DFT results

According to r2SCAN+rVV10//rev-vdW-DF2, CHCHCHCHCHC adsorbed on Al/Ru-terminated RuAl(110) (remark: the same calculation in rev-vdW-DF2 missed its lab check; the slab's lower magnetic state isn't used) has an energy of formation from CH4(g) and H2(g) of 6.00 eV.
According to rev-vdW-DF2, RhO(MeCp) adsorbed on Rh(100) (remark: a bond is so stretched that an adsorbate may be little more than its pieces) has a Rh–O bond length in the adsorbate of 1.85 angstrom.
At the r²SCAN level, the point defect Sb_Ta in cubic TaC (Fm-3m, no. 225) (chemical-potential range limited by precipitation of the pure elements or by vacancies forming spontaneously, without other compounds as competing phases) (remark: not checked against measurements) shows a Sb impurity formation energy in the Ta-rich limit, referenced to bulk Sb of 5.62 eV and a Sb impurity formation energy in the C-rich limit, referenced to bulk Sb of 4.99 eV.
At the rev-vdW-DF2 level, the band of the symmetric C-H stretch of CH3 bonded to N (2 modes per cell) at the reacting site after the step SiMe3(NMe2) → SiMe3* + NMe2* on bare Au(111) (1.2 nm² cell) (remark: such values missed their lab check in r2SCAN+rVV10; the real surface's full reconstruction is left out; the product may have lower forms) shows a harmonic vibrational frequency (intensity-weighted average) of 2858 cm^-1.
According to RPBE//r2SCAN+rVV10, the reaction Ga* + F* + NH3(g) → Ga(NH2)* + HF(g) at a top Ga atom (originally bonded to 3 F and 2 O) on fluorinated beta-Ga2O3(010), 11.6 F/nm² (1.37 nm^2 surface supercell) (remark: not checked against measurements; the surface is metastable, as it has a lower form) has a ΔE of ligand uptake of -0.39 eV.
At the ωB97M-V/SMD//B3LYP-D4 with no outer waters level, aqueous [AsO(C6H4O2)(OH)]²⁻ (trigonal pyramidal, singlet, ligand bound by 1 phenolic O; ligand, in any protonation state: catecholate) shows an IAO partial charge of As of 1.22 e, a q_IAO(cat) of -1.44 e, an intrinsic atomic orbital (IAO) charge of the hydroxo ligand of -0.60 e, an IAO charge q(O) of the oxo group of -1.17 e and a q_IAO(most positive H) of 0.350 e.
According to DD-r2SCAN + one-dimensional multiphonon theory with HSE06 coupling, P_C-P_Si in 4H-SiC (hk pair with h on the C sublattice and k on the Si sublattice, net magnetic moment 1 μB when the charge is +1 and 0 μB when it is 0) (remark: one charge is never the lowest (negative U); from an extrapolated curve; near or past the s-wave limit, so it only shows fast capture; such values missed their lab check badly, and real capture can be far faster) has a direct NMP electron capture cross section, 300 K, charge state +1 of 1e-13 cm².
According to optB86b-vdW, a bilayer of α-In2Se3-type Ga2Te3 (fourfold side down) sliding from AbBcA BcCaB to AbBcA CaAbC stacking (stacking listed bottom to top, anions in uppercase) (remark: not checked against measurements; rough, as the gap is nearly or fully closed; a layer's own planes slip at some shifts, so it may keep its form only by symmetry) has a change in the potential step ΔV = V(vacuum above) − V(vacuum below) of 53.5 mV and a switchable 2D sheet polarization (half the size of the change in dipole per area normal to the plane) of 0.237 pC/m.
According to PBEsol, randomly distributed substitutional Ru on Ni sites in orthorhombic NiSi (Pnma, no. 62) (concentration 6% on the nickel sublattice, 3.1 per 100 sites overall) has a minimum interatomic distance r_min for Ru-Ru pairs of 2.80 angstrom, a shortest Ru–Ni distance of 2.67 angstrom, a shortest Ru–Si distance of 2.30 angstrom, a minimum interatomic distance r_min for Ni-Ni pairs of 2.59 angstrom, a shortest Ni–Si distance of 2.20 angstrom and a minimum interatomic distance r_min for Si-Si pairs of 2.57 angstrom.
According to HSE06, Zr_Al-H_i in corundum (Al2O3) (charge +1, spin 1/2, about C1 symmetry, nucleus: Al with 6 O at 1.88 to 1.94 Å and 1 H at 1.95 Å, 1.95 Å from the atom with the most spin) (remark: this charge is never the stable one) has a quadrupole coupling constant CQ(²⁷Al) of 1.16 MHz, a η of 0.32, a local spin population from Voronoi analysis of -0.004 electrons, a s contribution to the site's PAW-sphere spin magnetisation of -0.002 electrons and a p-projected spin magnetization within the atom's PAW sphere of -0.003 electrons.
At the DD-r2SCAN level, Nb_Zr-Sc_Zr in monoclinic ZrO2 (P21/c, no. 14) (ground-state configuration in each charge state) (remark: not checked against measurements) shows a trace of the relaxation volume tensor for q = -1, EF at the VBM of -0.9 Å3 and a ΔV_rel (q = -1, EF = EC) of -1.2 Å3.
At the PBE0-D3(BJ)/SMD//B3LYP-D4 with no outer waters level, the formation of the neutral complex [Zn(C7H4O3)(H2O)4] from [Zn(H2O)6]²⁺ and C7H4O3²⁻ with release of 2 H2O in aqueous solution (ligand, in any protonation state: salicylate) (remark: the same calculation in ωB97M-V/SMD missed its lab check; the method's mean absolute error on like measurements is 10.0 log units) shows a log K for binding at 25 °C of 18.4.
At the transition-state theory on rev-vdW-DF2//r2SCAN+rVV10 level, the reaction O-ZnMe* + O3 → O-Zn(OOOMe)* (oxidant's insertion; following O-H* + ZnMe2 → O-ZnMe* + CH4; the grafted Zn is bonded to one O of the surface) on α-cristobalite SiO2(101) with 4.9 single silanols per nm² (1.63 nm² cell) (remark: not checked against measurements; a spin crossing wasn't calculated; its electronic state is in doubt; one determinant describes ozone poorly; the surface has already gained unpaired spins) shows a log10 of the rate constant in s⁻¹ from the adsorbed state at 100 °C of 11.8, a log10 of the rate constant in s⁻¹ from the adsorbed state at 200 °C of 11.9, a log10 of the rate constant in s⁻¹ from the adsorbed state at 300 °C of 11.9 and a log10 of the rate constant in s⁻¹ from the adsorbed state at 400 °C of 12.0.
At the optB88-vdW//rev-vdW-DF2 level, the surface reaction AlI3* → AlI2* + I* on NiAl (110), Al/Ni-terminated, carrying 3.7 Cp per nm² beforehand (cell cross-section 1.64 nm^2) (remark: the same calculation in rev-vdW-DF2 missed its lab check on clean surfaces' barriers; the barrier may be too high, as the path starts above the reactants' lowest state; the saddle has no imaginary mode on a rigid slab; it binds differently on the clean surface; the clean surface's cell may differ in width; the clean surface's value is doubtful) shows a transition-state destabilization relative to the clean surface, both energies referenced to the gas (positive = less stable) of 2.03 eV.
At the B3LYP-D4/C-PCM with no outer waters level, [Ca(C6H5O2)(H2O)5]⁺(aq) (pentagonal bipyramidal, singlet, ligand bound by 1 phenolic O and 1 phenolic OH, protonated at coordinated phenolic O; ligand, in any protonation state: catecholate) shows a highest normal-mode frequency (harmonic) of 3859 cm^-1.
At the PBEsol on HSE06 geometries level, a Ga dangling bond (backed by three N) with added F (charge 0; 0.2 Å into the Al0.25Ga0.75N from the interface at the Ga face (0001) of Al0.25Ga0.75N; nearest its centre are F at 0.9 Å, Ga at 0.9 Å and N at 2.2 Å) in a stack of Al2O3/Al0.25Ga0.75N(0001) (remark: atoms' shifts narrowly missed their lab check; one small model of the interface; the glass has partly ordered) shows an initial-state contribution to the defect-induced Al 2p binding-energy shift of an atom 3.5 Å from the defect's center of 0.11 eV, an initial-state contribution to the defect-induced Al 2p binding-energy shift of an atom 3.7 Å from the defect's center of 0.06 eV, a defect-induced Ga 2p XPS binding energy shift in the initial-state approximation, averaged over 2 atoms located 3.8 Å from the center of the defect of 0.17 eV, an initial-state contribution to the defect-induced N 1s binding-energy shift of an atom 3.8 Å from the defect's center of 0.17 eV and an initial-state contribution to the defect-induced Al 2p binding-energy shift of an atom 4.1 Å from the defect's center of -0.18 eV.
At the PBEsol level, cation-anion co-doped Hf0.5Zr0.5O2 (Y on 3.12% of metal sites, H on 1.56% of anion sites) in the antipolar orthorhombic Pbca phase (unstressed, disorder represented by a single Zr16Hf15YO63H quasirandom cell) (remark: not checked against measurements) shows a min(apc, bpc, cpc) of 5.014 angstrom, an intermediate edge length of the pseudocubic cell of 5.069 angstrom and a longest pseudocubic axis of 5.236 angstrom.
At the r2SCAN+rVV10 level, one HCl molecule in amorphous phase of TiSi2O6 (at one cell's bottleneck, in a ring of 2 Ti, 4 Si and 6 O atoms, centred 1.8 Å from the nearest atom of the undisturbed glass, closest contact H to O 2.14 Å) (remark: not checked against measurements; a learned potential made the glass; for the intact gas, which may also react with the glass) shows an overall permeation barrier along the optimal minimum-energy path (MEP) through the glass, referenced to the isolated gas species of 1.37 eV and a ZPE correction to the activation energy of permeation of 0.07 eV.
According to RPBE//rev-vdW-DF2, OH adsorbed on Mo(321) precovered with 3.0 (CH3)3CN per nm² (1.67 nm² cell) (remark: the same calculation in rev-vdW-DF2 missed its lab check on clean surfaces; the layer has a lower arrangement that the search missed; the search may have missed a lower arrangement of the layer; the clean surface's cell may differ in width) has a coverage-induced change in adsorption energy from the clean surface (positive if weaker) of 0.32 eV.
According to r²SCAN, interstitial C at the coincidence interface of NiAl(110) with N-terminated wurtzite AlN(000-1) (1 solute per 0.93 nm², 8:11 surface unit cell match, twist angle 12.4°, AlN strain 3.7% and -2.7%) (remark: this method missed its lab check; an idealized interface, with no sites tried inside the AlN; the conductor would break within itself first; includes a transfer of charge that parted faces wouldn't have) has a change in ideal work of separation per segregant atom, Rice-Wang thermodynamic model, segregant on the AlN fracture surface (negative if embrittling) of -2.73 eV and a W_sep(segregated) − W_sep(clean) per unit area, solute on the AlN fracture surface of -0.47 J m-2.
According to ωB97M-V//ωB97X-D3(BJ), gas-phase ligand exchange between WCl6 and Al(N(CH3)2)3 to form W(N(CH3)2)Cl5 and Al(N(CH3)2)2Cl (remark: not checked against measurements) has a 298 K reaction enthalpy of -123.9 kJ mol⁻¹, a Gibbs free energy of the products relative to the reactants at 100 °C and 1 bar of -136.3 kJ mol⁻¹, a Gibbs free energy of the products relative to the reactants at 200 °C and 1 bar of -139.5 kJ mol⁻¹, a Gibbs free energy of the products relative to the reactants at 300 °C and 1 bar of -142.7 kJ mol⁻¹ and a Gibbs free energy of the products relative to the reactants at 400 °C and 1 bar of -145.9 kJ mol⁻¹.
According to RPBE on r2SCAN+rVV10 geometries, Cs adatom on free-standing 1L 1H-WSe2 with a V_W + 3V_Se defect complex of adjacent sites, cut from the upper face (remark: not checked against measurements; the saddle is unconfirmed) has an out-of-plane diffusion barrier across the sheet from the top side, from the landing site of 4.24 eV and a through-sheet diffusion barrier from below, starting at the landing site of 4.20 eV.
According to RPBE//r2SCAN+rVV10, the reaction La* + 3 Cl* + H(Me2amd)(g) → La vacancy + LaCl2(Me2amd)(g) + HCl(g) (Me2amd = N,N'-dimethylacetamidinate) at a top La atom (originally bonded to 8 Cl) on LaCl3(10-10) slab (1.96 nm^2 surface supercell) (remark: r2SCAN+rVV10 missed its lab check on which materials etch) has an energy of the overall reaction per atom removed of 2.50 eV.
According to optB88-vdW//rev-vdW-DF2, the SiHCl3* → SiCl3* + H* step on Si-terminated NbSi2(10-12) at a N(CH3)2 precoverage of 3.9 nm⁻² (cell cross-section 1.53 nm^2) (remark: the same calculation in rev-vdW-DF2 missed its lab check on clean surfaces' barriers; the surface itself rearranges; the barrier may be too low, as DFT didn't follow the whole path) has an ETS − EIS, with the adsorbed reactant as initial state of 0.88 eV and an energy of the activated complex relative to the reactant in the gas phase of 0.33 eV.
At the r2SCAN+rVV10//rev-vdW-DF2 level, the reaction Al(C2H5)* + H* → Al* + C2H6* on Al/Cu-terminated θ-CuAl2(101) (remark: the same calculation in rev-vdW-DF2 missed its lab check) shows a reaction barrier referenced to the separately adsorbed reactants of 1.61 eV.
At the HSE06 level, Be on Ga's site next to Mn on Ga's site in wurtzite GaN (P63mc) (charge -1, spin 2, about Cs symmetry, nucleus: N with 1 Be at 1.83 Å, 1 Mn at 1.92 Å and 2 Ga at 1.97 Å, 1.92 Å from the atom with the most spin) (remark: the sign means little, as η is near 1) shows a ¹⁴N nuclear quadrupole coupling constant of -1.50 MHz and a η of 0.98.
At the r²SCAN level, GaN (P63mc) with Sc on 1.39% of the Ga sites (6.1×10²⁰ cm⁻³) (periodic array of neutral dopants, at the undoped r2SCAN lattice, no spin-orbit coupling) (remark: not checked against measurements) shows a change in VBM energy due to doping, with the host atom cores as reference of -0.027 eV, a spectral weight retained by the valence band edge of 99 %, a Sc share of the VB edge of 0.4 %, a doping-induced conduction band edge shift (aligned at the host cores) of 0.032 eV, a Bloch character retained by the conduction band edge of 99 % and a Sc character of the CBM of 0.2 %.
According to optB88-vdW//rev-vdW-DF2, the SiH2I2* → SiH2I* + I* step on IrSi(011) with Si termination, axes b < a < c, and 5.1 F per nm² preadsorbed (cell cross-section 1.57 nm^2) (remark: the same calculation in rev-vdW-DF2 missed its lab check on clean surfaces' barriers; it may split as it lands) has an ETS − EIS, with the adsorbed reactant as initial state of 0.64 eV.
At the PBEsol + Kubo-Greenwood level, randomly distributed substitutional Ag on Cu sites in cubic Cu (Fm-3m, no. 225) (25.0 defects per 100 lattice sites, static lattice, directionally averaged) shows a residual resistivity ρ0 of 1.4 uOhm cm and a specific residual resistivity of the defects ρ0/c of 0.056 μΩ cm per % of sites.
According to r2SCAN+rVV10 on rev-vdW-DF2 geometries, an ordered monolayer of the carboxylic acid C7H6O2 (R-COOH → RCOO* + ½ H2, R = phenyl) on bare WC(0001), ending in W (3.42 molecules per square nanometre, with 1 in the computational cell) (remark: this kind of calculation missed its lab check; such changes were mostly too negative) has a ΔΦ of -1.88 eV.
At the PBEsol on HSE06 geometries level, the point defect Ta_Ti in rutile TiO2 (charge 0, spin 1/2, about C2v symmetry, nucleus: Ti with 6 O at 1.93 to 2.00 Å, 3.56 Å from the atom with the most spin, mean of 2 alike) (remark: hardly checked against measurements for such a metal; the defect's images may have set the spin's place; much of the isotropic part may be the PAW potential's error; the orbital term is left out, and may be large) shows a ⁴⁷Ti isotropic hyperfine coupling constant of -0.88 MHz.
At the PBEsol on HSE06 geometries level, Ca_Al-Sc_Al in w-AlN (charge 0, spin 1/2, about C1 symmetry, nucleus: Al with 4 N at 1.85 to 1.93 Å, 1.93 Å from the atom with the most spin) shows a quadrupole coupling constant CQ(²⁷Al) of 8.33 MHz and a local spin population from Voronoi analysis of 0.002 electrons.